According to LAK on r²SCAN geometries, an O atom (bonded to 2 Ga and 1 Zn; 3.15 Å from the defect) at an O vacancy (charge +2; the missing O was bonded to 1 In and 2 Ga; nearest metals Ga at 1.9 Å, Ga at 2.2 Å, In at 2.7 Å, Ga at 3.2 Å and Zn at 3.5 Å) in low-density a-InGaZnO₄ model with ρ = 5.24 g·cm⁻³ (remark: such values missed their lab check; a learned potential made the glass) has a ¹⁷O NMR quadrupolar coupling parameter C_Q of 3.82 MHz.